Calculated properties

Within rev-vdW-DF2, Hf2SnPbO8 [C2] is found to have a HfSnO$_{4}$–HfPbO$_{4}$ mixing energy (C2/c endmembers as reference) of 6.788 meV per atom.